Calculated properties

Formula  Symmetry  Method  Density of states within about 0.4 eV of the Fermi energy [states/eV per atom]
TaRe3S4Te4  R3m  BEEF-vdW  0.417